Calculated properties

When K2FeO4 [P-3m1] is calculated with r2SCAN, the mass density is 2.75 g/cm^3 and the cohesive energy is 4.06 eV atom⁻¹. As measured, K2FeO4 (Pnma) has a density of 2.829 g/cm³. When FeLa2CaO6 [C2/m, no. 12] is calculated with r2SCAN+U, the mass density is 5.83 g/cm^3 and the E_compound − E_competing phases is 71 meV per atom. When CaCoTe2O6 [P21/c, no. 14] is calculated with r2SCAN+U, the mass density is 5.48 g/cm^3. We ran r2SCAN+rVV10 on Ti2ZrN3I3 [Pmmn, no. 59] and found that its mass density is 5.11 g/cm^3 and its cohesive energy is 5.30 eV atom⁻¹. When Ge5Sb2Te5 [P3m1, no. 156] is calculated with r2SCAN+D4, the mass density is 6.04 g/cm^3 and the E_compound − E_competing phases is 36 meV per atom. When VZnLiO4 [I-4, no. 82] is calculated with r2SCAN, the mass density is 3.47 g/cm^3, the E_compound − E_competing phases is 54 meV per atom and the cohesive energy is 5.00 eV atom⁻¹. Measurements on VZnLiO4 (spinel, Fd-3m) find a density of 4.34 g/cm³ (high-pressure spinel form, X-ray density). When FeNi3O4 [Cmmm, no. 65] is calculated with r2SCAN+U, the mass density is 6.52 g/cm^3 and the E_compound − E_competing phases is 56 meV per atom. When ReWO4 [P2/c, no. 13] is calculated with r2SCAN, the mass density is 11.31 g/cm^3, the E_compound − E_competing phases is 110 meV per atom, the cohesive energy is 6.32 eV atom⁻¹ and the total DOS at the Fermi energy is 0.20 per eV per atom. When HgCu3F8 [C2/m, no. 12] is calculated with r2SCAN, the mass density is 5.95 g/cm^3, the E_compound − E_competing phases is 49 meV per atom and the cohesive energy is 3.33 eV atom⁻¹. When Pt7Sb [Fm-3m, no. 225] is calculated with r2SCAN, the mass density is 19.40 g/cm^3, the E_compound − E_competing phases is 29 meV per atom, the cohesive energy is 5.39 eV atom⁻¹ and the total DOS at the Fermi energy is 1.17 per eV per atom. We ran r2SCAN on ScYS3 [Pnma, no. 62] and found that its mass density is 3.59 g/cm^3, its E_compound − E_competing phases is 11 meV per atom and its cohesive energy is 5.70 eV atom⁻¹. As measured, ScYS3 (orthorhombic, Pna21) has a density of 3.63 g/cm³ (single crystal, X-ray density). When La2LiAsO6 [R-3, no. 148] is calculated with r2SCAN, the mass density is 6.63 g/cm^3, the E_compound − E_competing phases is 2 meV per atom and the cohesive energy is 5.78 eV atom⁻¹. When Cu2TiF8 [P-1] is calculated with r2SCAN+U, the mass density is 3.83 g/cm^3. We ran r2SCAN on NaSi6 [Cmcm, no. 63] and found that its mass density is 2.39 g/cm^3, its E_compound − E_competing phases is 63 meV per atom, its cohesive energy is 4.11 eV atom⁻¹ and its total DOS at the Fermi energy is 0.26 per eV per atom. In experiments on it, the density is 2.395 g/cm³. We ran r2SCAN+rVV10 on PbMn2ThO6 [Pmc21] and found that its mass density is 8.92 g/cm^3, its E_compound − E_competing phases is 38 meV per atom, its cohesive energy is 5.91 eV atom⁻¹ and its total DOS at the Fermi energy is 0.11 per eV per atom. When IrNi3TmB4 [Pmn21, no. 31] is calculated with PBE, the mass density is 10.25 g/cm^3, the E_compound − E_competing phases is 37 meV per atom and the total DOS at the Fermi energy is 0.46 per eV per atom. When CuCoO5As [C2/c, no. 15] is calculated with r2SCAN, the mass density is 5.47 g/cm^3, the E_compound − E_competing phases is 69 meV per atom and the cohesive energy is 4.33 eV atom⁻¹. We ran HSE06 on RbFeMo2O8 [P-3m1] and found that its mass density is 3.54 g/cm^3. When GdInO3 [P63/mmc] is calculated with r2SCAN, the mass density is 7.32 g/cm^3, the E_compound − E_competing phases is 20 meV per atom and the cohesive energy is 5.76 eV atom⁻¹. We ran r2SCAN+U on quadruple perovskite Cr4Cu3YO12 and found that its mass density is 5.90 g/cm^3 and its E_compound − E_competing phases is -19 meV per atom. When PbTlRbO2 [P21/c, no. 14] is calculated with r2SCAN+rVV10, the mass density is 8.08 g/cm^3, the E_compound − E_competing phases is 26 meV per atom and the cohesive energy is 3.57 eV atom⁻¹. When Pt2Te3 [R-3] is calculated with optB86b-vdW, the mass density is 10.45 g/cm^3, the E_compound − E_competing phases is 105 meV per atom and the total DOS at the Fermi energy is 0.55 per eV per atom. We ran PBE on dolomite CaMg(CO3)2 [R-3] and found that its mass density is 2.77 g/cm^3, its E_compound − E_competing phases is -4 meV per atom and its cohesive energy is 5.94 eV atom⁻¹. Measurements on it find a density of 2.87 g/cm³ (dolomite). When CoBrF [I212121, no. 24] is calculated with r2SCAN+U, the mass density is 3.34 g/cm^3 and the E_compound − E_competing phases is 130 meV per atom. When CuFe3Sb12 [R-3, no. 148] is calculated with r2SCAN, the mass density is 7.30 g/cm^3, the E_compound − E_competing phases is 47 meV per atom, the cohesive energy is 2.98 eV atom⁻¹ and the total DOS at the Fermi energy is 0.06 per eV per atom. When MgYbTm2 [Fm-3m, no. 225] is calculated with PBE, the mass density is 7.79 g/cm^3, the E_compound − E_competing phases is 57 meV per atom and the total DOS at the Fermi energy is 0.81 per eV per atom. When CH2P2Cl4 [C2, no. 5] is calculated with r2SCAN+D4, the mass density is 1.72 g/cm^3. When NaLi2BN2 [I4/mmm] is calculated with r2SCAN, the mass density is 2.01 g/cm^3, the E_compound − E_competing phases is 9 meV per atom and the cohesive energy is 4.20 eV atom⁻¹. We ran r2SCAN on BaKSb [P63/mmc, no. 194] and found that its mass density is 4.19 g/cm^3 and its cohesive energy is 2.70 eV atom⁻¹. We ran r2SCAN on Cu3P2O8 [P-1, no. 2] and found that its mass density is 4.44 g/cm^3, its E_compound − E_competing phases is -13 meV per atom and its cohesive energy is 4.84 eV atom⁻¹. When Cr2LiRbO4 [R-3m, no. 166] is calculated with r2SCAN+U, the mass density is 4.99 g/cm^3 and the E_compound − E_competing phases is 39 meV per atom. When OsBa2KO6 [P21/c, no. 14] is calculated with r2SCAN, the mass density is 6.14 g/cm^3, the E_compound − E_competing phases is -2 meV per atom, the cohesive energy is 5.13 eV atom⁻¹ and the total DOS at the Fermi energy is 0.27 per eV per atom.